At the PBEsol level, CsNa2BN2 in I4/mmm shows a bulk modulus K of 44 GPa.